At the r2SCAN level, P63mc ZnO containing 1.2×10²¹ cm⁻³ of Ge_Zn substitutional defects (2.78% of Zn sites) (neutral dopants in a periodic supercell, lattice constants fixed at the undoped r2SCAN values, 3m site symmetry) (remark: not checked against measurements; another form is close in energy, and other methods may prefer it) shows a mean linear eigenstrain of the cell of 0.268 %.

At the r2SCAN+rVV10 level, 2H-MoTe₂ (space group P63/mmc) with S replacing 2.08% of the Te atoms (5.4×10²⁰ cm⁻³) (bulk layered phase, periodic dopants (q = 0), cell fixed to the undoped r2SCAN+rVV10 lattice) (remark: not checked against measurements) shows a mean linear eigenstrain of the cell of -0.162 %, a stress-free strain along c of 0.007 %, a basal-plane strain upon cell relaxation of -0.246 %, a Δa/a per unit doping concentration of -3.00 Å³ and a computed band gap change due to dopant-induced lattice strain alone of 0.007 eV.